First-principles data

At the LDA on r²SCAN+rVV10 geometries level, a freestanding HfO₂ membrane with (011) faces and 8 cation layers, derived from the polar oIII polymorph (Pca2_1) (P_s along c, 1 × (F⁻ adsorbed on the + face, F replacing O on the − face) per cell of area 37 Å²) (remark: not checked against measurements) shows a surface energy (mean of both faces, relative to the crystal and free HF and H2O at 0 K) of 1.14 J m-2, a ΔE vs. bulk m-phase (P21/c) and free HF and H₂O at 0 K of 378.8 meV per cation, an energy of the parent bulk crystal relative to the bulk monoclinic (P21/c) phase of 48.6 meV per cation and an E_vac(P+ face) − E_vac(P− face) of 1.90 eV.

According to LDA on r²SCAN+rVV10 geometries, a free-standing (011) film of 8 cation layers cut from polar orthorhombic (Pca21) Hf0.5Zr0.5O2 (polar axis c, Hf and Zr in alternate planes, at +1.5% biaxial strain, with 1 × (OH⁻ added on the positive face and H⁺ added on the negative face) per 39 Å² cell) (remark: not checked against measurements) has a surface energy (mean of both faces, relative to the equally strained crystal and free H2O at 0 K) of 1.28 J m-2, an energy relative to the bulk monoclinic (P21/c) phase without strain and free H2O at 0 K of 466.9 meV per cation and an E_bulk(parent crystal, same strain) − E_bulk(monoclinic P21/c, unstrained) of 80.7 meV per cation.

According to PBEsol on r²SCAN+rVV10 geometries, a free-standing (101) film of 8 cation layers cut from polar orthorhombic (Pca21) ZrO2 (polar axis c, in-plane lattice relaxed, with areas as cut, with 1 × (OH⁻ added on the positive face and H⁺ added on the negative face) per 37 Å² cell) (remark: not checked against measurements) has a surface energy (mean of both faces, relative to the crystal and free H2O at 0 K) of 1.05 J m-2, a total energy referenced to the bulk monoclinic (P21/c) crystal and isolated H₂O molecules at T = 0 K of 356.4 meV per cation and an energy of the parent bulk crystal relative to the bulk monoclinic (P21/c) phase of 52.3 meV per cation.